First-principles data

compound & space group & case & method & remark & result \\
\hline
cubic MgO & Fm-3m, cubic & knocked-on oxygen atom, bonded to 6 Mg, 184-atom cell at 0 K, kicked along [0.63 1 -0.58], 40° from pointing at a bonded neighbour, on a line that passes 0.9 Å from the Mg atom 3.5 Å ahead, one trajectory after a recoil of 81 eV & r²SCAN molecular dynamics & - & potential energy increase ΔU with respect to the ideal lattice after 312.9 fs 24.57 eV \\
WS2 & - & knocked-on sulfur atom, 2H polytype, bonded to 3 W, 150-atom cell at 0 K, at r2SCAN+rVV10's lattice, kicked about 3° off [0001], 47° from pointing at a bonded neighbour, on a line that passes 0.2 Å from the S atom 3.1 Å ahead, one trajectory after a recoil of 35.7 eV & r²SCAN molecular dynamics & may be off, as a trajectory didn't conserve energy well & potential energy increase ΔU with respect to the ideal lattice after 442.26 fs 19.66 eV; potential energy increase ΔU with respect to the ideal lattice after 664.46 fs 16.85 eV; potential energy increase ΔU with respect to the ideal lattice after 996.8 fs 14.87 eV; potential energy increase ΔU with respect to the ideal lattice after 1490.34 fs 12.15 eV \\
HfO2 & - & knocked-on oxygen atom, monoclinic baddeleyite structure, axes a < b < c, β = 99°, bonded to 3 Hf, 192-atom cell at 0 K, kicked along [0.56 1 0.7], 55° from pointing at a bonded neighbour, on a line that passes 0.8 Å from the O atom 2.7 Å ahead, one trajectory after a recoil of 35.7 eV & r²SCAN molecular dynamics & - & potential energy increase ΔU with respect to the ideal lattice after 2.71 fs 1.99 eV; potential energy increase ΔU with respect to the ideal lattice after 3.8 fs 3.65 eV; potential energy increase ΔU with respect to the ideal lattice after 5.48 fs 6.64 eV; potential energy increase ΔU with respect to the ideal lattice after 8.44 fs 10.89 eV; potential energy increase ΔU with respect to the ideal lattice after 12.36 fs 13.78 eV; potential energy increase ΔU with respect to the ideal lattice after 18.39 fs 17.93 eV \\
cubic BN & F-43m, cubic & knocked-on boron atom, bonded to 4 N, 184-atom cell at 0 K, kicked about 3° off [110], 38° from pointing at a bonded neighbour, on a line that passes 0.1 Å from the B atom 2.5 Å ahead, one trajectory after a recoil of 27.1 eV & PBEsol on r²SCAN geometries & not checked against measurements & trajectory maximum of E_pot − E_pot(perfect crystal) 21.87 eV \\
Si2N2O & - & knocked-on silicon atom, sinoite structure, axes c < b < a, bonded to 3 N and 1 O, 200-atom cell at 0 K, kicked along [0.15 0.22 -1], 48° from pointing at a bonded neighbour, on a line that passes 0.8 Å from the N atom 3.1 Å ahead, one trajectory after a recoil of 61.6 eV & HSE06 on r²SCAN geometries & not checked against measurements & trajectory maximum of E_pot − E_pot(perfect crystal) 49.37 eV \\
hexagonal GaN & P6_3mc, hexagonal & knocked-on nitrogen atom, wurtzite structure, bonded to 4 Ga, 192-atom cell at 0 K, kicked about 3° off [10-10], 59° from pointing at a bonded neighbour, on a line that passes 0.5 Å from the Ga atom 3.7 Å ahead, one trajectory after a recoil of 20.6 eV & RPBE on r²SCAN geometries & not checked against measurements & trajectory maximum of E_pot − E_pot(perfect crystal) 15.99 eV \\
WSe2 & - & knocked-on tungsten atom, 2H polytype, bonded to 6 Se, 150-atom cell at 0 K, at r2SCAN+rVV10's lattice, kicked about 3° off [0001], 48° from pointing at a bonded neighbour, on a line that passes 0.2 Å from the Se atom 4.9 Å ahead, one trajectory after a recoil of 17.2 eV & HSE06 on r²SCAN geometries & not checked against measurements & trajectory maximum of E_pot − E_pot(perfect crystal) 14.62 eV \\
AlSb & F-43m & recoiling Sb atom, bonded to 4 Al, 144-atom cell at 0 K, kicked along [1 0.08 0.09], 55° from pointing at a bonded neighbour, on a line that passes 1.6 Å from the Al atom 4.9 Å ahead, one trajectory after a recoil of 14.3 eV & r²SCAN molecular dynamics & - & potential energy increase ΔU with respect to the ideal lattice after 861.98 fs 9.26 eV \\